First-principles data

Crystal	Case	Functional	Result
first saddle point on the reaction path for Si–Ge bond breaking by water with H3PO4 assistance in the water-solvated SiGe model cluster SiH(OH)2-GeH3	3 further explicit waters, etchant at 1 mol/L, associative path; at this point: Si-O forms and H transfer	ωB97M-V/SMD//B3LYP-D4	Si(central)–Ge(leaving) Wiberg index 0.88; partial charge on the central Si from IAO population analysis 1.27 e; intrinsic atomic orbital (IAO) charge of the departing germanium 0.12 e; Wiberg bond order of the Si–O bond being formed 0.41
TS2 for Si–Ge cleavage in Si(GeH3)(OH)2-GeH3 (SiGe cluster model) by F⁻ in water	2 further explicit waters, etchant at 1 mol/L, associative path; at this point: Si-Ge breaks	ωB97M-V/SMD//B3LYP-D4	Si(central)–Ge(leaving) Wiberg index 0.30; partial charge on the central Si from IAO population analysis 1.50 e; intrinsic atomic orbital (IAO) charge of the departing germanium -0.32 e
intermediate species in Si–Ge bond rupture via HF attack on SiH2(GeH3)-GeH3 (a molecular model of SiGe) in aqueous medium	1 further explicit water, etchant at 1 mol/L, associative path; at this point: adduct	ωB97M-V/SMD//B3LYP-D4	Si(central)–Ge(leaving) Wiberg index 0.62; partial charge on the central Si from IAO population analysis 0.72 e; intrinsic atomic orbital (IAO) charge of the departing germanium -0.03 e; bond order (Wiberg) of the new Si–F linkage 0.40
the first transition state in the aqueous oxidation of the Si-Ge bond of SiH(GeH3)2-GeH3 (a cluster model of SiGe) by H2O2 with HF	3 further explicit waters, etchant at 1 mol/L, its parts already together, multistep oxidation; at this point: Si-O forms and 2 H transfers	ωB97M-V/SMD//B3LYP-D4	Si(central)–Ge(leaving) Wiberg index 0.90; partial charge on the central Si from IAO population analysis 0.50 e; intrinsic atomic orbital (IAO) charge of the departing germanium 0.19 e; Wiberg bond order of the Si–O bond being formed 0.41